Compound	Case	Theory	Remark	Cl-Si distance in the transition state (breaking bond) [Å]	Magnitude of the transition state's imaginary frequency (rigid slab) [cm-1]	Net Bader charge on the adsorbate in the transition state [e]	Zero-point correction to the forward barrier [eV]
reaction SiHCl3* → SiHCl2* + Cl* on Ru/Si-terminated CsCl-type RuSi(110) precovered with 14.4 Si per nm²	simulation cell of 0.97 nm² in the surface plane	rev-vdW-DF2	the surface itself rearranges	2.15	79	-0.37	-0.02